DFT results

At the Stillinger-Weber (force field) level, Cd₃Zn₃SeTe₅ (P3m1) shows a C44 of 20.09 GPa, a Poisson's ratio (Hill) of 0.310, a longitudinal acoustic velocity (polycrystalline average) of 3.724 km/s, a transverse wave speed cT in a polycrystalline solid of 1.954 km/s and a Debye temperature (elastic) of 209.4 K.
According to PET-MAD-S 1.6 (machine-learned potential), Ta₃MoC₄ (R-3m) has a C44 of 209.5 GPa, a Poisson's ratio (Hill) of 0.275, a longitudinal acoustic velocity (polycrystalline average) of 5.878 km/s, a transverse wave speed cT in a polycrystalline solid of 3.275 km/s and a Debye temperature (elastic) of 489.5 K.